Crystal; Symmetry; Case; Theory; Remark; Result
bixbyite indium sesquioxide; -; Fe dopant on an In site (Fe_In), In sublattice position coordinated by 6 O atoms, mean separation 2.18 Å, total spin magnetization 3 μB (charge state +2), 4 μB (charge state +1), metastable state of the +1 defect; DD-r2SCAN + one-dimensional multiphonon theory with HSE06 coupling; "from an extrapolated curve; other routes probably dominate; depends on where the coupling is taken; such values missed their lab check badly, and real capture can be far faster"; direct non-radiative multiphonon capture cross-section for electrons at 300 K, defect initially in charge state +2 3.8e-23 cm²
diamond cubic elemental silicon; -; Au-Sb pair (Au_Si–Sb_Si), N↑ − N↓ equivalent to 2 μB at q = 0 and 1 μB at q = -1; HISS + one-dimensional multiphonon theory with HSE06 coupling; "the spin is unsure; from an extrapolated curve; other routes probably dominate; such values missed their lab check badly, and real capture can be far faster"; σ_p(T = 300 K) for direct multiphonon capture of a hole at a defect of charge -1 2.3e-24 cm²
indium gallium zinc oxide (InGaZnO4); #10; Pt dopant on a Ga site (Pt_Ga), ordered cation arrangement, net magnetization 1 μB (q = 0), 0 μB (q = -1); DD-r2SCAN + one-dimensional multiphonon theory with HSE06 coupling; "from an extrapolated curve; other routes probably dominate; such values missed their lab check badly, and real capture can be far faster"; σ_p(T = 300 K) for direct multiphonon capture of a hole at a defect of charge -1 3.2e-22 cm²
monoclinic zirconium oxide; #14; Rh dopant on a Zr site (Rh_Zr), N↑ − N↓ equivalent to 3 μB at q = +2 and 2 μB at q = +1; r2SCAN + one-dimensional multiphonon theory with HSE06 coupling; "the same atoms are lower as another defect; the host also self-traps holes; other routes probably dominate; such values missed their lab check badly, and real capture can be far faster"; σ_p(T = 300 K) for direct multiphonon capture of a hole at a defect of charge +1 7.4e-22 cm²
hafnium orthosilicate (HfSiO4); #141; P dopant on a Si site (P_Si), N↑ − N↓ equivalent to 0 μB at q = +1 and 1 μB at q = 0; DD-r2SCAN + one-dimensional multiphonon theory with HSE06 coupling; "one charge is never the lowest (negative U); the carrier changes its orbital on the way; from an extrapolated curve; other routes probably dominate; such values missed their lab check badly, and real capture can be far faster"; direct non-radiative multiphonon capture cross-section for electrons at 300 K, defect initially in charge state +1 4.4e-18 cm²
wurtzite GaN; P63mc; vacancy of N next to interstitial H, net spin 1 μB at charge +1 and 0 μB at charge 0; HSE06 + one-dimensional multiphonon theory; "one charge is never the lowest (negative U); such values missed their lab check badly, and real capture can be far faster"; "σ_p(T = 300 K) for direct multiphonon capture of a hole at a defect of charge 0 1.9e-18 cm²; σ_p(T = 150 K) for direct multiphonon capture of a hole at a defect of charge 0 5.4e-19 cm²; σ_p(T = 450 K) for direct multiphonon capture of a hole at a defect of charge 0 6.2e-18 cm²; hole trapping coefficient at 300 K via direct multiphonon emission, trap charge state 0 prior to capture 1.9e-11 cm³/s; thermal activation energy of σ_p near 300 K, hole capture by the defect in charge state 0 0.07 eV"
zinc-blende indium(III) phosphide; #216; vacant P site (Vac_P), N↑ − N↓ equivalent to 1 μB at q = 0 and 0 μB at q = -1; r2SCAN + one-dimensional multiphonon theory with HSE06 coupling; "one charge is never the lowest (negative U); from an extrapolated curve; other routes probably dominate; such values missed their lab check badly, and real capture can be far faster"; σ_p(T = 300 K) for direct multiphonon capture of a hole at a defect of charge -1 2.8e-16 cm²
sapphire (aluminium oxide); -; interstitial Ir (Ir_i), N↑ − N↓ equivalent to 0 μB at q = +3 and 1 μB at q = +2, higher-lying local minimum at q = +3; DD-r2SCAN + one-dimensional multiphonon theory with HSE06 coupling; "the same atoms are lower as another defect; the carrier changes its orbital on the way; from an extrapolated curve; other routes probably dominate; such values missed their lab check badly, and real capture can be far faster"; direct non-radiative multiphonon capture cross-section for electrons at 300 K, defect initially in charge state +3 1.1e-20 cm²
β-gallia; #12; Ag dopant on a Ga site (Ag_Ga), gallium site having 6 oxygen neighbours, mean distance 2.00 Å, excess of spin-up over spin-down worth 1 μB at charge -1 and 0 μB at charge -2; HSE06 + one-dimensional multiphonon theory; "the host also self-traps holes; from an extrapolated curve; other routes probably dominate; depends on where the coupling is taken; such values missed their lab check badly, and real capture can be far faster"; "σ_p(T = 300 K) for direct multiphonon capture of a hole at a defect of charge -2 4.7e-23 cm²; σ_p(T = 150 K) for direct multiphonon capture of a hole at a defect of charge -2 2e-24 cm²; σ_p(T = 450 K) for direct multiphonon capture of a hole at a defect of charge -2 1.5e-21 cm²; hole trapping coefficient at 300 K via direct multiphonon emission, trap charge state -2 prior to capture 2.8e-16 cm³/s; thermal activation energy of σ_p near 300 K, hole capture by the defect in charge state -2 0.18 eV"
4H-SiC; P63mc; Mo on Si's site, on the quasi-cubic site of Si, net spin 0 μB at charge +2 and 1 μB at charge +1; HSE06 + one-dimensional multiphonon theory; such values missed their lab check badly, and real capture can be far faster; "σ_p(T = 300 K) for direct multiphonon capture of a hole at a defect of charge +1 2.9e-19 cm²; σ_p(T = 150 K) for direct multiphonon capture of a hole at a defect of charge +1 4.9e-20 cm²; σ_p(T = 450 K) for direct multiphonon capture of a hole at a defect of charge +1 6.8e-19 cm²; hole trapping coefficient at 300 K via direct multiphonon emission, trap charge state +1 prior to capture 2.7e-12 cm³/s; thermal activation energy of σ_p near 300 K, hole capture by the defect in charge state +1 0.06 eV"
hafnium zirconate (HfZrO4); #7; W dopant on a Hf site (W_Hf), N↑ − N↓ equivalent to 0 μB at q = +2 and 1 μB at q = +1; r2SCAN + one-dimensional multiphonon theory with HSE06 coupling; "from an extrapolated curve; other routes probably dominate; such values missed their lab check badly, and real capture can be far faster"; direct non-radiative multiphonon capture cross-section for electrons at 300 K, defect initially in charge state +2 9.8e-19 cm²
m-hafnium dioxide; -; interstitial Mo (Mo_i), N↑ − N↓ equivalent to 2 μB at q = +2 and 1 μB at q = +1, higher-lying local minimum at q = +1; r2SCAN + one-dimensional multiphonon theory with HSE06 coupling; "from an extrapolated curve; other routes probably dominate; depends on where the coupling is taken; such values missed their lab check badly, and real capture can be far faster"; direct non-radiative multiphonon capture cross-section for electrons at 300 K, defect initially in charge state +2 1.1e-19 cm²
CuAu-I ordered InGaAs2; -; Pt dopant on a Ga site (Pt_Ga), N↑ − N↓ equivalent to 0 μB at q = +1 and 1 μB at q = 0; r2SCAN + one-dimensional multiphonon theory with HSE06 coupling; "the spin is unsure; from an extrapolated curve; such values missed their lab check badly, and real capture can be far faster"; σ_p(T = 300 K) for direct multiphonon capture of a hole at a defect of charge 0 2.7e-14 cm²
zinc-blende SiGe; F-43m; Cr on Si's site, an ordered alloy, net spin 2 μB at charge 0 and 3 μB at charge -1; HISS + one-dimensional multiphonon theory with HSE06 coupling; "may be a broken-symmetry spin state; from an extrapolated curve; other routes probably dominate; such values missed their lab check badly, and real capture can be far faster"; "direct non-radiative multiphonon capture cross-section for electrons at 300 K, defect initially in charge state 0 1e-21 cm²; σ_p(T = 300 K) for direct multiphonon capture of a hole at a defect of charge -1 4.5e-24 cm²"
beta-trisilicon tetranitride; -; Os dopant on a Si site (Os_Si), N↑ − N↓ equivalent to 2 μB at q = -4 and 1 μB at q = -5, higher-lying local minimum at q = -5; DD-r2SCAN + one-dimensional multiphonon theory with HSE06 coupling; "one charge is never the lowest (negative U); the spin is unsure; an unsure charge correction; the repulsion is overstated; such values missed their lab check badly, and real capture can be far faster"; direct non-radiative multiphonon capture cross-section for electrons at 300 K, defect initially in charge state -4 2.1e-23 cm²
zinc-blende gallium(III) arsenide; #216; antisite As on the Ga sublattice (As_Ga), N↑ − N↓ equivalent to 1 μB at q = +1 and 0 μB at q = 0; HSE06 + one-dimensional multiphonon theory; "this level is far from its measurements; other routes probably dominate; such values missed their lab check badly, and real capture can be far faster"; "direct non-radiative multiphonon capture cross-section for electrons at 300 K, defect initially in charge state +1 2e-17 cm²; direct non-radiative multiphonon capture cross-section for electrons at 150 K, defect initially in charge state +1 8.8e-19 cm²; direct non-radiative multiphonon capture cross-section for electrons at 450 K, defect initially in charge state +1 1.3e-16 cm²; electron capture coefficient C_n at 300 K by direct multiphonon capture, initial charge state +1 9.4e-10 cm³/s; E_a of the electron capture cross section around 300 K, defect initially in charge state +1 0.13 eV"